r²SCAN ΔSCF on r²SCAN+rVV10 geometries predicts that a surface Ir atom (bonded to 9 Ir, and to 2 C of the adsorbate; level with the adsorbate-free surface's top heavy atom; one of 2 alike) beside intact adsorbed benzotriazole on clean Ir(111) surface (adsorbed at an areal density of 0.98/nm²) (remark: its lab check passed, but had no case like this) has an Ir 4f7/2 core-level binding energy relative to E_F (calibrated against one experimental peak) of 60.49 eV, an Ir 4f7/2 binding energy shift relative to the substrate peak of -0.32 eV, an initial-state part of BE(Ir 4f7/2) − BE(substrate Ir 4f7/2) of -0.46 eV and an Ir 4f7/2 final-state shift vs. the substrate line of 0.14 eV.

r2SCAN gives an In atom (bonded to 5 O; 3.68 Å from the defect) at an O vacancy (charge 0; the missing O was bonded to 2 In and 2 Zn; nearest metals In at 1.8 Å, Zn at 2.0 Å, Zn at 2.1 Å, In at 2.4 Å and Zn at 3.2 Å) in amorphous multicomponent oxide with In, Ga and Zn cations in a mole ratio of 3:1:1 (remark: such values missed their lab check, which had only other elements; a learned potential made the glass) a QCC C_Q for In-115 of 157 MHz and an asymmetry parameter of the nuclear quadrupole interaction of 0.37.